Calculated properties

Q: What does HSE06 ΔSCF on r²SCAN+rVV10 geometries give for a C atom (in a molecule with no bond to the surface; bonded to H, 2 C and Ru; one of 4 alike) of intact adsorbed tricarbonyl(1,3-cyclohexadiene)ruthenium on hydroxyl-covered (0001) face of alpha-Al₂O₃ bearing 15.3 bridged OH groups per square nanometre (surface coverage 0.73 nm⁻²) (remark: its lab check passed, but had no case like this)?
A: The BE(C 1s) relative to E_vac of the surface prior to adsorption (single-line experimental calibration) is 289.26 eV.

Task: estimate the PBEsol ΔSCF on r²SCAN+rVV10 geometries result for a surface C atom (bonded to 3 H, and to O of the adsorbate; 1.0 Å below the adsorbate-free surface's top heavy atom) beside reacted O2 (turned into CH3O2 (with CH3 from the slab, on Si)) on amorphous SiO2 with 2.1 OSiMe3 and 2.1 OH per nm² (coverage 0.69 per nm²) (remark: its lab check passed, but had no case like this; one small patch, and a learned potential made the glass; the surface is metastable, as it has a lower form; other products may be lower).
Answer: BE(C 1s) relative to E_vac of the surface prior to adsorption (single-line experimental calibration) 291.19 eV

Task: estimate the r²SCAN ΔSCF on r²SCAN+rVV10 geometries result for a C atom (bonded to 3 F and C; one of 2 alike) of intact adsorbed hexafluoroacetylacetone (enol) on bare Al(111) (coverage 0.91 per nm²) (remark: its lab check passed, but had no case like this).
Answer: binding energy of the C 1s photoemission line (zero at the Fermi level, calibrated using one measured line) 292.11 eV

Q: What does PBEsol ΔSCF on r²SCAN+rVV10 geometries give for a C atom (bonded to 4 Cl) of intact adsorbed CCl4 on uncovered (111) face of copper (surface coverage 1.14 nm⁻²) (remark: its lab check passed, but had no case like this; at best metastable, as a reacted form is lower)?
A: The binding energy of the C 1s photoemission line (zero at the Fermi level, calibrated using one measured line) is 288.52 eV.

Q: What does HSE06 ΔSCF on r²SCAN+rVV10 geometries give for a C atom (bonded to 2 H, O and C) of intact adsorbed EtOH on bare anatase-phase TiO₂ (101) substrate (surface coverage 0.86 nm⁻²)?
A: The BE(C 1s) relative to E_vac of the surface prior to adsorption (single-line experimental calibration) is 292.26 eV.

Task: estimate the r²SCAN ΔSCF result for a C atom (bonded to 6 Ta at 2.18 to 2.24 Å; 3.1 Å from the defect's centre; 2.2 Å into the electrode from the electrode's outer plane) at a C vacancy (4.4 Å into the electrode from the electrode's outer plane) in a stack of monoclinic HfO2(001) between TaC(001) electrodes (remark: atoms' shifts narrowly missed their lab check; one small model of the interface; the stack has a lower, rebuilt form).
Answer: C 1s CEBE (zero at EF, scale calibrated to one measured line) 283.29 eV and C 1s core-level shift relative to the mean binding energy inside the defect-free electrode 0.29 eV

Q: What does HSE06 ΔSCF on r²SCAN+rVV10 geometries give for a C atom (bonded to H and 2 C; one of 3 alike) of intact adsorbed pyridine on amorphous Ta₂O₅ with a surface OH density of 4.7 nm⁻² (surface coverage 0.79 nm⁻²) (remark: its lab check passed, but had no case like this; one small patch, and a learned potential made the glass; the surface is metastable, as it has a lower form)?
A: The BE(C 1s) relative to E_vac of the surface prior to adsorption (single-line experimental calibration) is 290.05 eV.

Q: What does r²SCAN ΔSCF on r²SCAN+rVV10 geometries give for a C atom (in C5H5Mg; bonded to H and 2 C, and to N of the surface) of reacted MgCp2 (split into C5H5Mg (on N and Si) and C5H5 (on Si)) on pristine (0001) facet of β-phase Si₃N₄ (surface coverage 0.67 nm⁻²) (remark: its lab check passed, but had no case like this; the surface is metastable, as it has a lower form; other products may be lower)?
A: The BE(C 1s) relative to E_vac of the surface prior to adsorption (single-line experimental calibration) is 291.58 eV.

Task: estimate the r²SCAN ΔSCF on r²SCAN+rVV10 geometries result for a C atom (bonded to 2 H, C and Ga; one of 2 alike) of intact adsorbed GaEt3 on adsorbate-free cubic-phase TaN(100) with structural distortion (surface coverage 0.65 nm⁻²) (remark: its lab check passed, but had no case like this; the thin slab distorts; the surface is metastable, as it has a lower form; the slab is probably too thin, so it may be 0.4 eV off; the hole is probably overscreened in this small cell).
Answer: binding energy of the C 1s photoemission line (zero at the Fermi level, calibrated using one measured line) 284.75 eV

Task: estimate the r²SCAN ΔSCF on r²SCAN+rVV10 geometries result for a C atom (bonded to 4 C; C-C 1.52 to 1.54 Å) of intact adsorbed 2,2,6,6-tetramethyl-3,5-heptanedione (enol) on uncovered (0001) face of ruthenium (surface coverage 0.63 nm⁻²) (remark: its lab check passed, but had no case like this).
Answer: binding energy of the C 1s photoemission line (zero at the Fermi level, calibrated using one measured line) 285.24 eV

Task: estimate the HSE06 ΔSCF on r²SCAN+rVV10 geometries result for a C atom (in C2H6AlO; bonded to 2 H, C and Al) of the adsorbed product of the step O-AlEt2* + H2O → O-AlEt(OH)* + C2H6 (earlier: AlEt3 monomer binds at O-H and loses Et as C2H6) on amorphous InGaZnO₄ with a surface OH density of 6.9 nm⁻² (surface coverage 0.86 nm⁻²) (remark: its lab check passed, but had no case like this; one small patch, and a learned potential made the glass; the surface is metastable, as it has a lower form; the product may have lower forms).
Answer: BE(C 1s) relative to E_vac of the surface prior to adsorption (single-line experimental calibration) 287.89 eV

Task: estimate the PBEsol ΔSCF on r²SCAN+rVV10 geometries result for a surface C atom (bonded to 3 C, and to C of the adsorbate; 0.1 Å above the adsorbate-free surface's top heavy atom; one of 2 alike) beside reacted acetylacetone (enol) (split into C5H7O2 (on C) and H (on C)) on clean, symmetrically dimerized (2×1) diamond(100) surface (surface coverage 0.99 nm⁻²) (remark: other products may be lower).
Answer: BE(C 1s) relative to E_vac of the surface prior to adsorption (single-line experimental calibration) 290.66 eV and C 1s binding energy shift relative to the substrate peak -0.40 eV

Task: estimate the r²SCAN ΔSCF on r²SCAN+rVV10 geometries result for a C atom (in CH3O; bonded to 3 H and O) of the adsorbed product of the step MeOH → OMe* + H* (MeOH dissociates at a bond to H) on clean TiN(100) surface (surface coverage 0.86 nm⁻²) (remark: its lab check passed, but had no case like this; the program warned about the relaxation's electronic state; the product may have lower forms; the hole is probably overscreened in this small cell).
Answer: binding energy of the C 1s photoemission line (zero at the Fermi level, calibrated using one measured line) 286.85 eV

Q: What does RPBE ΔSCF on r²SCAN+rVV10 geometries give for a C atom (bonded to O and Cr, and to Si and Ni of the surface) of intact adsorbed Cr(CO)6 on clean (010) face of orthorhombic NiSi (Pnma, shortest axis b) (surface coverage 0.89 nm⁻²) (remark: its lab check passed, but had no case like this; the thin slab distorts; the surface is metastable, as it has a lower form; at best metastable, as a reacted form is lower)?
A: The binding energy of the C 1s photoemission line (zero at the Fermi level, calibrated using one measured line) is 284.41 eV.

Q: What does r²SCAN ΔSCF on r²SCAN+rVV10 geometries give for a C atom (in C6MoO5; bonded to O and Mo; C-O 1.15 Å, C-Mo 2.05 Å; one of 4 alike) of reacted Mo(CO)6 (split into C6MoO5 (on Si and Ti) and O (on Si and Ti)) on pristine C54 TiSi₂(001) (surface coverage 0.64 nm⁻²) (remark: its lab check passed, but had no case like this; the thin slab distorts; the surface is metastable, as it has a lower form; other products may be lower)?
A: The binding energy of the C 1s photoemission line (zero at the Fermi level, calibrated using one measured line) is 286.10 eV.

Task: estimate the HSE06 ΔSCF on r²SCAN+rVV10 geometries result for a C atom (bonded to 2 H and 2 C) of intact adsorbed EtCOOH on hydroxylated (1̄11) surface of monoclinic ZrO₂ with 4.5 bridging OH groups per nm² (surface coverage 0.75 nm⁻²) (remark: its lab check passed, but had no case like this; at best metastable, as a reacted form is lower; a bond of the surface opens).
Answer: BE(C 1s) relative to E_vac of the surface prior to adsorption (single-line experimental calibration) 290.29 eV

Q: What does HSE06 ΔSCF on r²SCAN+rVV10 geometries give for a C atom (in C2H6Ga; bonded to 3 H and Ga; one of 2 alike) of the adsorbed product of the step O-H* + GaMe3 → O-GaMe2* + CH4 on hydroxylated rutile-phase SnO₂(110) with 4.7 on-top OH and 4.7 bridging OH per square nanometre (surface coverage 0.78 nm⁻²) (remark: its lab check passed, but had no case like this; the product may have lower forms)?
A: The BE(C 1s) relative to E_vac of the surface prior to adsorption (single-line experimental calibration) is 288.66 eV.

Task: estimate the HSE06 ΔSCF on r²SCAN+rVV10 geometries result for a C atom (bonded to H and 2 C) of intact adsorbed hexafluoroacetylacetone (enol) on bare (111) slab of bixbyite-phase In₂O₃ (surface coverage 0.56 nm⁻²) (remark: its lab check passed, but had no case like this).
Answer: BE(C 1s) relative to E_vac of the surface prior to adsorption (single-line experimental calibration) 289.45 eV

Q: What does r²SCAN ΔSCF on r²SCAN+rVV10 geometries give for a C atom (in CH3In; bonded to 3 H and In) of reacted InMe3 (split into CH3In (on Pt) and 2 × CH3 (on Pt)) on uncovered (111) face of platinum (surface coverage 0.94 nm⁻²) (remark: its lab check passed, but had no case like this; other products may be lower; a charge-transfer final state, so the main line may lie higher)?
A: The binding energy of the C 1s photoemission line (zero at the Fermi level, calibrated using one measured line) is 283.64 eV.

Q: What does r²SCAN ΔSCF on r²SCAN+rVV10 geometries give for a C atom (bonded to 2 O, and to N of the surface) of intact adsorbed CO2 on clean GaN(101̄0) surface (surface coverage 1.01 nm⁻²) (remark: its lab check passed, but had no case like this; less sure, as electrons probably drifted into a level that the hole pulls down)?
A: The BE(C 1s) relative to E_vac of the surface prior to adsorption (single-line experimental calibration) is 293.72 eV.

Q: What does HSE06 ΔSCF on r²SCAN+rVV10 geometries give for a C atom (in C4H12NSi; bonded to 2 H, N and C; one of 2 alike) of the adsorbed product of the step O-H* + SiH2(NEt2)2 → O-SiH2(NEt2)* + HNEt2 on Ge(100)-(2×1), with one OH and one H on each dimer, and every OH on the same side of the row (coverage 0.78 per nm²) (remark: its lab check passed, but had no case like this; the product may have lower forms)?
A: The BE(C 1s) relative to E_vac of the surface prior to adsorption (single-line experimental calibration) is 290.54 eV.

Q: What does PBEsol ΔSCF on r²SCAN+rVV10 geometries give for a C atom (in C5H7O2; bonded to O and 2 C; one of 2 alike) of reacted acetylacetone (enol) (split into C5H7O2 (on Zn) and H (on O)) on pristine wurtzite ZnO(101̄0) (surface coverage 0.75 nm⁻²) (remark: other products may be lower; less sure, as electrons probably drifted into a level that the hole pulls down)?
A: The BE(C 1s) relative to E_vac of the surface prior to adsorption (single-line experimental calibration) is 291.89 eV.

Q: What does RPBE ΔSCF on r²SCAN+rVV10 geometries give for a C atom (in C2H5; bonded to 2 H and C, and to Rh of the surface; one of 2 alike) of the adsorbed product of the step ZnEt* → Zn* + Et* (earlier: ZnEt2 dissociates at its bond to Et) on uncovered (111) face of rhodium (surface coverage 1.01 nm⁻²) (remark: its lab check passed, but had no case like this; the product may have lower forms)?
A: The binding energy of the C 1s photoemission line (zero at the Fermi level, calibrated using one measured line) is 283.08 eV.

Q: What does r²SCAN ΔSCF on r²SCAN+rVV10 geometries give for a C atom (bonded to 3 H and N; C-N 1.44 Å) of intact adsorbed Al(NMe2)3 on clean Si-Co-Si trilayer-terminated CoSi₂(111) (surface coverage 0.91 nm⁻²) (remark: its lab check passed, but had no case like this; the hole is probably overscreened in this small cell)?
A: The binding energy of the C 1s photoemission line (zero at the Fermi level, calibrated using one measured line) is 285.14 eV.

Task: estimate the RPBE ΔSCF on r²SCAN+rVV10 geometries result for a C atom (bonded to 2 H, and to 3 Mo of the surface) of intact adsorbed CH2 on uncovered (110) face of molybdenum (surface coverage 0.89 nm⁻²).
Answer: binding energy of the C 1s photoemission line (zero at the Fermi level, calibrated using one measured line) 283.46 eV

Q: What does PBEsol ΔSCF on r²SCAN+rVV10 geometries give for a C atom (in C4H10Al; bonded to 2 H, C and Al; one of 2 alike) of reacted AlEt3 (split into C4H11AlO (with OH from the slab, with no bond to the surface) and C2H5 (on Si)) on Si₀.₅Ge₀.₅(100) passivated with OH on the Si end and H on the Ge end of every dimer, switching sides from one dimer to the next in the row (surface coverage 0.82 nm⁻²) (remark: its lab check passed, but had no case like this; one random arrangement of the alloy; other products may be lower)?
A: The BE(C 1s) relative to E_vac of the surface prior to adsorption (single-line experimental calibration) is 288.66 eV.

Task: estimate the HSE06 ΔSCF on r²SCAN+rVV10 geometries result for a C atom (in C6O6W; bonded to O and W, and to N of the surface) of reacted W(CO)6 (turned into C6H2NO6W (with NH2 from the slab, on Hf)) on aminated (001) surface of monoclinic HfO₂ with 3.8 bridging NH₂ and 3.8 bridging OH groups per nm² (surface coverage 0.95 nm⁻²) (remark: its lab check passed, but had no case like this; the surface is metastable, as it has a lower form; other products may be lower; less sure, as electrons probably drifted into a level that the hole pulls down).
Answer: BE(C 1s) relative to E_vac of the surface prior to adsorption (single-line experimental calibration) 291.70 eV

Task: estimate the r²SCAN ΔSCF on r²SCAN+rVV10 geometries result for a C atom (bonded to 2 H and 2 C; one of 2 alike) of intact adsorbed BuOH on bare Co(0001) (coverage 1.19 per nm²) (remark: its lab check passed, but had no case like this; the hole is probably overscreened in this small cell).
Answer: binding energy of the C 1s photoemission line (zero at the Fermi level, calibrated using one measured line) 284.95 eV

Task: estimate the HSE06 ΔSCF on r²SCAN+rVV10 geometries result for a C atom (in C2H5; bonded to 2 H and C, and to Al of the surface) of the adsorbed product of the step ZnEt2 → ZnEt* + Et* on bare AlN(10-10) (coverage 1.08 per nm²) (remark: its lab check passed, but had no case like this; the product may have lower forms).
Answer: BE(C 1s) relative to E_vac of the surface prior to adsorption (single-line experimental calibration) 288.34 eV

Q: What does HSE06 ΔSCF on r²SCAN+rVV10 geometries give for a surface C atom (bonded to 3 Si, and to C of the adsorbate; 0.1 Å above the adsorbate-free surface's top heavy atom) beside intact adsorbed acetic acid on bare 4H-SiC(112̄0) (surface coverage 0.93 nm⁻²) (remark: at best metastable, as a reacted form is lower)?
A: The BE(C 1s) relative to E_vac of the surface prior to adsorption (single-line experimental calibration) is 289.14 eV and the C 1s binding energy shift relative to the substrate peak is 1.24 eV.

Q: What does r²SCAN ΔSCF on r²SCAN+rVV10 geometries give for a C atom (in C2H2; bonded to H and C, and to Cl of the surface) of reacted C2H2 (turned into C2H2Cl (with Cl from the slab, on Si)) on Si(100)-(2×1), with one Cl on each dimer atom (coverage 0.85 per nm²) (remark: other products may be lower; less sure, as electrons probably drifted into a level that the hole pulls down)?
A: The BE(C 1s) relative to E_vac of the surface prior to adsorption (single-line experimental calibration) is 290.78 eV.

Task: estimate the HSE06 ΔSCF on r²SCAN+rVV10 geometries result for a C atom (in CF2; bonded to 2 F, and to N and Si of the surface) of reacted CF2 (inserted into a surface Si-N bond) on amorphous Si₂N₂O surface bearing 1.7 NH₂, 3.4 OH and 3.4 NH nm⁻² (surface coverage 0.85 nm⁻²) (remark: its lab check passed, but had no case like this; one small patch, and a learned potential made the glass; the surface is metastable, as it has a lower form; other products may be lower).
Answer: BE(C 1s) relative to E_vac of the surface prior to adsorption (single-line experimental calibration) 294.23 eV